Simulation summary

With r2SCAN, we obtain for a V_Ga^0 center (site 1 of 3) in Ga3BN3P (P3m1) (32-atom cell) (remark: doubtful: the moment doesn't fit the electron count, so bands are partly filled on this k-mesh) a net spin moment of the cell of 2 μB and a largest spin moment on one atom of 0.538 μB.